First-principles data

wurtzite ZnO (space group P63mc), Os on Zn's site, charge +1, spin 3/2, about Cs symmetry, nucleus: Os with 5 O at 1.96 to 2.25 Å, part of the defect and with the most spin by HSE (remark: transition-metal guests' couplings missed their lab check; the ground state is unsure; much of the isotropic part may be the PAW potential's error; the PAW potential made test molecules' isotropic parts too large; the orbital term is left out, and may be large; the isotropic part lacks core polarization; in a test radical the isotropic part was over 25% off the all-electron value) → principal value of A(¹⁸⁹Os) with the smallest absolute value 20.6 MHz, osmium-189 hyperfine tensor eigenvalue with the second-largest absolute value -41.8 MHz, largest-magnitude principal value of A(¹⁸⁹Os) 85.8 MHz